Calculated properties

compound, symmetry, case, theory, remark, result
CH3CH2CH2 on Cu(111), -, -, rev-vdW-DF2, -, shortest C–Cu bond length between adsorbate and surface 2.10 angstrom; internal C-C bond length of the adsorbate 1.53 angstrom
reaction Sb(NH2)3(g) + e⁻ → Sb(NH2)2⁺(g) + NH2⁻(g) + e⁻, -, -, r2SCAN-D4//ωB97X-D3(BJ), not checked against measurements, thermochemical reaction threshold ΔE(0 K) 8.65 eV
gas-phase dissociation InMe2(NH2) → InMe(NH2) + CH3, -, -, B2GP-PLYP-D3(BJ)//ωB97X-D3(BJ), not checked against measurements, bond dissociation energy at 0 K 2.67 eV
dissociation of adsorbed Si2H6 into adsorbed SiH3SiH2 and H on Ni/Si-terminated NiSi(111) at a preadsorbed Si coverage of 2.6 nm⁻², -, simulation cell of 1.16 nm² in the surface plane, harmonic transition-state theory on rev-vdW-DF2, this method missed its lab check on clean surfaces' barriers, "log10(k_1/s⁻¹), forward step, T = 200 °C 9.3; log10(k_1/s⁻¹), forward step, T = 300 °C 9.6; log10(k_1/s⁻¹), forward step, T = 400 °C 9.9; log10 of the backward rate constant in site⁻¹ s⁻¹ at 300 °C and unit coverages 3.7; base-10 logarithm of the reactive sticking coefficient at 300 °C -2.3"
gas-phase dissociation SnCl2(NMe3) → SnCl2 + NMe3, -, -, r2SCAN-D4//ωB97X-D3(BJ), not checked against measurements, bond dissociation energy at 0 K 1.15 eV
the reaction CH3CHCHCH* → CH3CCHCH* + H* on Si-terminated PtSi(011) (axes b < a < c), -, -, optB88-vdW//rev-vdW-DF2, not checked against measurements, "reaction energy relative to isolated adsorbed species, without coadsorbate interactions 0.16 eV"
a-InGaZnO4 (6.9 OH/nm²), -, "O atom (bonded to 2 O) of intact adsorbed O3, adsorption density 0.86 nm⁻²", r2SCAN ΔSCF on r2SCAN+rVV10 geometries, "not checked against measurements; one small patch, and a learned potential made the glass; the surface is metastable, as it has a lower form; a bond of the surface opens", initial-state part of the O 1s shift (relative to O bonded to 2 O in gaseous O3) -4.88 eV
"three-coordinated Si defect (2 × Si, 1 × O neighbors) near the interface of Si(001) with SiO2", -, "1.2 Å into the Si from interface 1, total charge 0, reaction: Si• + H2S → Si-SH + H", r2SCAN, "one path at one site in one model; the bonds that change differ from those named; the released atom ends up bonded, not free; only H's modes are counted; not checked against measurements", "change in forward barrier height due to zero-point energy, for hydrogen -0.158 eV; ZPE correction to the forward barrier (D) -0.112 eV; change in reverse barrier height due to zero-point energy, H case -0.115 eV; zero-point contribution to the barrier of the back reaction with deuterium -0.081 eV; change in reaction energy due to zero-point energy, for hydrogen -0.043 eV; ZPE(final state) − ZPE(initial state), D isotope -0.031 eV"
diamond cubic Si, "Fd-3m, cubic", "Fe–Al defect pair (Fe_i–Al_Si), charge 0, spin 3/2, about Cs symmetry, nucleus: Al with 4 Si at 2.38 to 2.49 Å and 1 Fe at 2.46 Å, part of the defect, 2.46 Å from the atom with the most spin", DD-PBE0 on HSE06 geometries, -, aluminum-27 nuclear quadrupole coupling eQV_zz/h -11.1 MHz; Voronoi spin population of the atom 0.062 electrons
indium-doped wurtzite AlN (8.33% of cation sites), -, "(0001) film, in-plane biaxial strain +3%, a single quasi-random Al44In4N48 configuration", r2SCAN+rVV10, not checked against measurements, cell length a 3.232 angstrom; c 4.942 angstrom
SiN(a) → N(a) + Si(a) dissociation step on the Al/Rh-terminated RhAl(110) facet, -, -, RPBE//rev-vdW-DF2, not checked against measurements, "reaction energy relative to isolated adsorbed species, without coadsorbate interactions 0.63 eV"
monoclinic HfO2, P21/c, "vacancy of O next to interstitial H, charge -2, spin 1/2, on the O site with 4 Hf at a mean 2.20 Å, about C1 symmetry, nucleus: O with 4 Hf at 2.11 to 2.27 Å, 2.27 Å from the atom with the most spin", DD-PBE0 on HSE06 geometries, -, ¹⁷O A_iso -5.92 MHz; uniaxial hyperfine constant b of the oxygen-17 nucleus (A∥ = a + 2b) -2.89 MHz; Voronoi spin population of the atom 0.040 electrons
Al2O3 (amorphous), -, "reaction Al-O + H2O → Al-OH + H-O of one molecule with one Al-O bond, a single typical 1.95 Å bond between the attacked Al (bound to 5 O) and the leaving O (bound to 3 Al, angles to the bond 98° and 121°)", r2SCAN+rVV10, "a learned potential made the glass; other bonds change too; rough, as the saddle's unstable mode wasn't resolved; includes a lasting rearrangement of the glass", ΔE_ZPE at the TS (vs. free gas + empty glass) 0.10 eV
gas-phase dissociative ionization e⁻ + SiMe(OMe)2 → SiMe(OMe) + OCH3⁺ (rearranged) + 2 e⁻, -, -, CCSD(T)//ωB97X-D3(BJ), not checked against measurements, thermochemical reaction threshold ΔE(0 K) 10.48 eV
wurtzite AlN with Mg on 4.17% of the cation sites and Si on 4.17% of the cation sites, -, "stress-free, one quasi-random Al44Mg2Si2N48 cell", r2SCAN+rVV10, -, mean Z* of N normal to the c axis -2.53 e; mean Born dynamical charge of N along [0001] or [001] (c axis) -2.68 e
polar orthorhombic (Pca21) HfO2 with Co on 3.12% of the cation sites and compensating vacancies on 1.56% of the O sites, -, "stress-free, one quasi-random Hf31CoO63 cell, uniform polarization reversal with oxygen crossing the cation planes, through Pbcm", LDA, the same calculation in r2SCAN+rVV10 missed its lab check; real films switch at far lower fields, "forward-switching intrinsic E_c, from the steepest gradient of the energy–polarization path 17.2 MV/cm; intrinsic switching field from the maximum slope of the energy path, backward 17.2 MV/cm"
"HfCp2Cl2 adsorbed on W(110), with half a layer of O in threefold hollows (2×1)", -, "intact molecule, surface coverage 0.88 nm^-2", vdW-DF2, not checked against measurements, "energy of adsorption, negative when adsorption is favorable -0.82 eV"
pristine Mo(110) compared with an amorphous Si3N4 surface carrying 4.3 NH2 and 4.3 NH groups per nm², -, "initial uptake of Mo(CO)6 after the inhibitor 1-hexyne (100 Pa; a full layer wherever it stays), gas-phase precursor at a pressure of 10 Pa", transition-state theory on rev-vdW-DF2//r2SCAN+rVV10 (no better than guessing on published processes), "this method missed its lab check on sticking probabilities; first steps on ideal surfaces, not a film's selectivity; one patch of a glass that a learned potential made; the slab has a lower form; this approach missed its lab check on selectivity; uptake on Mo(110) may be too low", log10 of the uptake rate ratio of Mo(110) to Si3N4 at 150 °C -60.8; log10 of the uptake rate ratio of Mo(110) to Si3N4 at 250 °C -49.8; log10 of the uptake rate ratio of Mo(110) to Si3N4 at 350 °C -42.3
surface dissociation step SiH2CH3* + * → SiHCH3* + H* on Co/Si-terminated CoSi2(110), -, -, rev-vdW-DF2, this method missed its lab check, activation energy from the adsorbed reactant 0.17 eV
Co on the Al site at the Σ5 (210)[001] symmetric tilt grain boundary of L1_2 Al3Sc, -, segregant areal density 2.68 nm^-2, r2SCAN, -, d_min(Co-Al) 2.34 angstrom; expansion normal to the boundary relative to the clean boundary -0.31 angstrom
pair of neutral Cs and Os atoms in vacuum, -, "lowest state found, a positive value means Os is the positive end of the dipole", scalar-relativistic r2SCAN, -, dipole moment μ at an interatomic distance of 1.5 Å -0.49 D; dipole moment μ at an interatomic distance of 1.6 Å -0.13 D; dipole moment μ at an interatomic distance of 1.8 Å -1.05 D; dipole moment μ at an interatomic distance of 2 Å -2.42 D; dipole moment μ at an interatomic distance of 2.2 Å -5.45 D; dipole moment μ at an interatomic distance of 2.4 Å -6.33 D
gas-phase reaction HfCl4 + Si(CH3)(OSiH3)3 → Hf(CH3)Cl3 + SiCl(OSiH3)3, -, second reactant: a molecular model of a methyl; surface modeled: a low-k organosilicate, ωB97M-V//ωB97X-D3(BJ), "another of the model's groups binds in the highest saddle, which may lie too low", Eckart tunnelling correction κ for the highest-energy TS at 100 °C 1; Eckart tunnelling correction κ for the highest-energy TS at 200 °C 1; Eckart tunnelling correction κ for the highest-energy TS at 300 °C 1; Eckart tunnelling correction κ for the highest-energy TS at 400 °C 1
CuAu-ordered GaAlAs2, P-4m2, "interstitial Ti, an ordered alloy", r2SCAN with HSE06 band edges, a lower state may be missing; less sure for a partly filled d or f shell, (+2/+1) charge transition level above the VBM 0.55 eV; (+2/+1) charge transition level below the CBM 1.29 eV
(101) surface of Pca2_1 ZrO2, -, "polar axis c, with water at a chemical potential of -1.5 eV from a free molecule's energy at 0 K, lowest termination found, mean of both sides, with H⁺ taken off on the polarization's positive face and H⁺ added on its negative one", r2SCAN+rVV10, not checked against measurements, water coverage 5.4 H2O per nm²
polar orthorhombic (Pca21) ZrO2 with Ca on 3.12% of the cation sites and compensating vacancies on 1.56% of the O sites, -, "(111) film at -3% biaxial strain, one quasi-random Zr31CaO63 cell", LDA, not checked against measurements, cell length a 5.149 angstrom; lattice parameter b 4.976 angstrom; c 5.009 angstrom
monoclinic (P21/c) HfO2 with Si on 6.25% of the cation sites and uncompensated vacancies on 3.12% of the O sites, -, "stress-free, one quasi-random Hf30Si2O62 cell", r2SCAN+rVV10, not checked against measurements, calculated electronic band gap (counting any defect levels) 2.48 eV
LaNi2Si, R-3m, -, LAK, not checked against measurements, "Sharvin conductance per unit area through the (0001) plane 0.366 ×10¹⁵ S/m²; Sharvin conductance per unit area through the (10-10) plane 0.733 ×10¹⁵ S/m²; Sharvin conductance per unit area through the (11-20) plane 0.717 ×10¹⁵ S/m²; Sharvin conductance per unit area through the (10-11) plane 0.731 ×10¹⁵ S/m²; ballistic conductance per area, mean over all planes 0.635 ×10¹⁵ S/m²"
reaction Ru(C6H6)(chd)* → Ru(cyclo[CH2CHCHCHCHCH])(C6H6)* + H* on Ru(0001) precovered with 3.8 NH per nm², -, "1.59 nm² cell, chd: 1,3-cyclohexadiene", harmonic transition-state theory on RPBE//rev-vdW-DF2, "may be too fast, as any rise to the separated fragments isn't counted; the reactant is unbound in this method, so this means little", "log10(k_1/s⁻¹), forward step, T = 200 °C 6.1; log10(k_1/s⁻¹), forward step, T = 300 °C 7.2; log10(k_1/s⁻¹), forward step, T = 400 °C 8.0"
the gas-phase dissociative electron attachment e⁻ + SbCl2Br → SbCl2 + Br⁻, -, -, ωB97M-V//ωB97X-D3(BJ), not checked against measurements, thermochemical reaction threshold ΔE(0 K) -0.54 eV
gas-phase reaction e + TaH2F → TaH2 + F⁺ + 2e, -, -, PBE0-D3(BJ)//ωB97X-D3(BJ), not checked against measurements; a ground state's spin is unsure, thermochemical reaction threshold ΔE(0 K) 24.16 eV
the aqueous oxidation of the Si-Si bond of SiHF2-SiH3 (a cluster model of silicon) by HO2⁻, -, "3 further explicit waters, etchant at 1 mol/L, a second alternative to the lowest path found, multistep oxidation", PBE0-D3(BJ)/SMD//B3LYP-D4, "this method missed its lab check; rough, as a constrained structure stands in for a saddle", "effective activation Gibbs energy at 25 °C (maximum rise above the lowest preceding minimum, reactants included) 68.6 kJ/mol"
gas-phase reaction e + FeOCl → FeCl + O⁺ + 2e, -, -, r2SCAN-D4//ωB97X-D3(BJ), not checked against measurements; a ground state's spin is unsure, thermochemical reaction threshold ΔE(0 K) 18.77 eV